Calculated properties

[r2SCAN+SOC] Ba2TiSe4 (I4/mmm), (100) surface, 9.8 Å film (remark: doubtful: it includes the strain energy of another functional's geometry): surface energy = 0.40 J/m²
[optB86b-vdW] BaAg2GeS4 (I222), (100) surface, 10.0 Å film (remark: doubtful: it includes the strain energy of another functional's geometry): surface energy = 0.50 J/m²
[HSE12s] triclinic Ag2F6GaPd(110) surface (#2), 9.7 Å film (remark: doubtful: the cells may differ in a second way, such as a distortion that only some of them made, so their differences needn't come from the stated change): work function = 6.25 eV
[GLLB-SC] WMoS4 (Pc), sheet, 1 layer: mean electron effective mass = 0.39 electron masses
[AM05] monoclinic Al3As5In5P3 (#6), neutral As-on-P antisite (AsP) (next to 3 Al and 1 In), 32-atom cell, from the pure elements (remark: doubtful: it includes the strain energy of another functional's geometry): formation energy = 0.08 eV
[r2SCAN meta-GGA] tetragonal Co4PdSc5 (#123): lattice constant a = 3.101 Å, lattice constant c = 16.07 Å, density = 6.089 g/cm³, mean distance to the nearest neighbour = 2.700 Å, shortest distance between two atoms = 2.679 Å
[r2SCAN+SOC] cubic polonium (Po) (#221), (311) surface, 11.9 Å film (remark: doubtful: it includes the strain energy of another functional's geometry): surface energy = 0.25 J/m²
[r2SCAN meta-GGA] orthorhombic AlAsIn2N2 (#44), neutral N-on-As antisite (NAs), 30-atom cell: density of states within about 0.4 eV of the Fermi level = 0.055 states/eV per atom
[DFT-LDA] Ga4AsSb3 (P-4m2), neutral Sb vacancy (site 1 of 2), 32-atom cell, from the pure elements: formation energy = 2.92 eV
[HSE06 hybrid DFT] Ti2Al3 (P4/m): density of states within about 0.2 eV of the Fermi level = 0.460 states/eV per atom
[HSE06+D3] LaFAt2 (R3m), sheet, 2 layers: mean distance to the nearest neighbour = 2.948 Å, height between the outermost atoms = 12.95 Å, mean spacing of the layers = 8.303 Å
[HSE06 hybrid DFT] monoclinic Hg2Mo2O7 (#13), Nb on the Mo site (NbMo), 1 in 8 (remark: doubtful: the cells may differ in a second way, such as a distortion that only some of them made, so their differences needn't come from the stated change): calculated widest gap near the Fermi level = 2.305 eV
[SevenNet-l3i5 (machine-learned potential)] Cr4AlGeC2 (P-6m2): shear modulus (Hill average) = 46.89 GPa, Young's modulus (Hill average) = 127.2 GPa, elastic constant C11 = 212.0 GPa, elastic constant C12 = 111.7 GPa, elastic constant C13 = 108.1 GPa, elastic constant C33 = 254.4 GPa
[MS0] rhombohedral FeLa2LiO6 (#148) (remark: not the ground state): largest spin moment on one atom = 2.358 μB
[r2SCAN+D3(BJ)-ATM] Ti3Si2 (P4/mbm): density of states within about 0.4 eV of the Fermi level = 0.728 states/eV per atom
[optB88-vdW] WMo4S5Se5 (Cm): calculated smallest direct gap = 1.294 eV
[HSEsol] trigonal GeI6Mn2 (#162) (remark: not the ground state): largest spin moment on one atom = 4.533 μB
[vdW-DF-C09] orthorhombic Ca3O4Zn (#65), neutral Zn monovacancy (VZn), 32-atom cell, from the pure elements (remark: doubtful: it includes the strain energy of another functional's geometry): formation energy = 5.35 eV
[DFT (PBEsol)] Ru2PtNiAl4 (P4mm), In substituting for Ru (14-fold site), 1 in 8: substitution energy = 1.67 eV
[BLYP] tetragonal GeIrMg(100) surface (#129), 6.1 Å film (remark: doubtful: it includes the strain energy of another functional's geometry): surface energy = 0.84 J/m²
[HSE06 hybrid DFT] orthorhombic As2CdSr2 (#36): calculated widest gap near the Fermi level = 1.192 eV, calculated gap between filled and empty levels = 1.192 eV
[DFT (PBEsol)] orthorhombic HgMgSe2 (#31), neutral interstitial O (O_i), 32-atom cell, from the pure elements: formation energy = -0.93 eV
[r2SCAN meta-GGA] monoclinic C4Hf2NbTi (#10): lattice constant a = 5.536 Å, lattice constant b = 3.203 Å, lattice constant c = 5.541 Å
[r2SCAN+rVV10] orthorhombic pentaniobium trisilicide (Nb5Si3) (#69), Pb on the Nb site (PbNb) (4-fold site), 1 in 20: density of states within about 0.4 eV of the Fermi level = 0.426 states/eV per atom